First-principles data

Calculations on Sr3Co2RhO9 (Cm) with r2SCAN+U yield a magnetic moment of 0.00 μB per atom.

With HSE06, we obtain for AlLiS2 (No. 92) a computed minimum direct energy gap of 4.99 eV, a density of 1.98 g/cc and an energy above the convex hull of competing phases of 29 meV per atom.

With r2SCAN+rVV10, we obtain for AgCs2F6 (No. 139) a density of 4.58 g/cc, an energy above the convex hull of competing phases of -63 meV per atom and a cohesion energy of 3.19 eV per atom.

With r2SCAN+U, we obtain for BaAgFeIrO6 (R3) a formation enthalpy of -1.43 eV per atom.